Computed values

Calculations on vacancy-mediated migration of Ru in TiSi2 (titanium disilicide) (space group Cmcm) (Ti-site substitution plus Ti vacancy, a < c < b cell convention) with r2SCAN (remark: not checked against measurements; an upper bound; activation energies built on it missed their lab check) yield a migration barrier E_m (∥ [100]) of 4.35 eV, an upper bound on E_m for in-plane migration in (010) of 4.87 eV and a highest saddle-point energy for solute jumps, relative to the most stable solute–vacancy pair of 3.62 eV.
Calculations on Sb migration by the vacancy mechanism in TaB2 (space group P6/mmm) (on Ta's site, paired with a vacancy of Ta) with r2SCAN (remark: not checked against measurements; the ideal crystal is unstable in this method; activation energies built on it missed their lab check) yield a migration barrier within the (001) plane of 5.45 eV, an upper limit on the migration energy for diffusion in all three dimensions of 7.62 eV and a highest saddle-point energy for solute jumps, relative to the most stable solute–vacancy pair of 1.82 eV.
With r2SCAN, we obtain for Rh migration by the vacancy mechanism in Os (space group P63/mmc) (on Os's site, paired with a vacancy of Os) (remark: not checked against measurements) a migration barrier within the (001) plane of 3.21 eV, an upper limit on the migration energy for diffusion in all three dimensions of 3.36 eV, a highest saddle-point energy for solute jumps, relative to the most stable solute–vacancy pair of 2.66 eV and a vacancy–solute binding energy, positive for attraction of 0.18 eV.
Calculations on vacancy-mediated migration of Ag in IrO2 (iridium oxide) (space group P4_2/mnm) (substitutional on the Ir site, paired with V_Ir) with optB86b-vdW on r²SCAN geometries (remark: not checked against measurements; a structure wasn't relaxed in its final electronic state; activation energies built on it missed their lab check) yield a migration barrier E_m (∥ [001]) of 4.39 eV, an upper limit on the migration energy for diffusion in all three dimensions of 4.57 eV and a highest saddle-point energy for solute jumps, relative to the most stable solute–vacancy pair of 4.39 eV.
Calculations on diffusion of the Ni vacancy along the Σ5 (310)[001] symmetric tilt grain boundary in fluorite NiSi2 with RPBE (remark: not checked against measurements) yield a ΔE_m ([001]) of 1.40 eV, a ΔE_m ([1-30]) of 2.35 eV, an excess migration barrier over bulk for the easiest direction of -0.45 eV and a migration barrier in the easiest direction minus the bulk's, plus the segregation energy of -1.30 eV.
Calculations on vacancy-mediated migration of Cd in AlSc (space group Pm-3m) (substitutional on the Sc site, paired with V_Sc) with RPBE on r²SCAN geometries (remark: not checked against measurements; the whole cell distorts, so it may depend on the cell's size; an upper bound; activation energies built on it missed their lab check) yield a migration barrier in all three dimensions of 1.29 eV and a highest saddle-point energy for solute jumps, relative to the most stable solute–vacancy pair of 0.98 eV.
With RPBE on r²SCAN geometries, we obtain for Re migration by the vacancy mechanism in V2AlC (space group P63/mmc) (on Al's site, paired with a vacancy of Al) (remark: not checked against measurements; activation energies built on it missed their lab check) a migration barrier within the (001) plane of 1.32 eV and a highest saddle-point energy for solute jumps, relative to the most stable solute–vacancy pair of 1.32 eV.
With optB86b-vdW on r²SCAN geometries, we obtain for Re migration by the vacancy mechanism in RuSi (space group Pm-3m) (on Si's site, paired with a vacancy of Si) (remark: not checked against measurements; activation energies built on it missed their lab check) a migration barrier in all three dimensions of 1.87 eV and a highest saddle-point energy for solute jumps, relative to the most stable solute–vacancy pair of 1.87 eV.